Within r²SCAN, H1 Ti3 (space group P-3m1, No. 164) (remark: the magnetic order is undecided) is found to have a maximum local moment m$_{max}$ of 0.32 μB, a magnetic polarization J of 0.00 T, a magnitude of the spin polarisation P at the Fermi energy of 0.00 % and an energy gain of the FM state over the most stable alternative spin configuration of -4 meV per magnetic atom. Cs3 La1 S6 Sn1 Th1 (space group P6$_3$22, No. 182) was studied in r2SCAN+rVV10, where its ΔH$_f$ equals -1.79 eV atom⁻¹. Within r2SCANh, Ba2 O7 Pa2 (space group Fd-3m, No. 227) is found to have a ΔH$_f$ of -3.69 eV atom⁻¹. Within r²SCAN, the (102) surface of NdCu2Si2 (space group I4/mmm) is found to have a surface energy of 1.50 J m⁻². monoclinic silver telluride (element: Ag, temperature: 600, vacancies: 0) was studied in PET-MAD corrected by r2SCAN+rVV10, by classical dynamics, where its log Ag tracer diffusivity (or upper bound) in the defect-free crystal at 600 K equals -4.72 log₁₀ of cm²/s, its base-10 logarithm of the silver ion conductivity (or its upper limit) in the pristine crystal at 600 K from molecular dynamics using a DFT-corrected interatomic potential equals 0.36 S/cm and its Arrhenius barrier E$_{act}$ for Ag diffusion in the ideal crystal, by MD with a DFT-corrected force field equals 0.11 eV. Mg2PtO4 (space group Imma) was studied in B3LYP, where its ΔH$_f$ equals -2.05 eV atom⁻¹. Mo7Tc2Pb (space group P4/nmm) was studied in r2SCAN+rVV10, where its magnetization M equals 0.00 μB/atom. Ir1 O4 Ta1 (space group Fdd2, No. 43) was studied in HSE06, where its volume per atom equals 11.3 Å³/atom. Within r²SCAN, Ge16 Hf7 O48 Pd1 (space group P2, No. 3) is found to have a ΔH$_f$ of -2.26 eV atom⁻¹. Mo2SiB2 (space group I-4m2) was studied in r²SCAN, where its volume per atom equals 10.7 Å³/atom. Hf2BBi2 (space group P-3m1) was studied in r²SCAN, where its calculated VBM–CBM gap equals 0.00 eV. K1 Sb1 Te2 (space group R-3m, No. 166) was studied in r2SCAN+rVV10, where its modulus of rigidity (G) equals 18 GPa and its modulus of elasticity in tension equals 46 GPa.